Mn9Cd3CN2 (P-3m1); SevenNet-0 (machine-learned potential); lowest optical-branch frequency at the BZ center (negative for an imaginary mode) 65.73 cm⁻¹
zinc zirconate (R3c); rigid-ion Morse (force field); lowest optical-branch frequency at the BZ center (negative for an imaginary mode) 120.4 cm⁻¹
TaCo6Ag5 (Cmmm); PBEsol; E_form 0.4 eV per atom
MgAl2Ga (I-4m2), on the lattice of MgIn2Ga; LDA; calculated band gap Eg 0.0 eV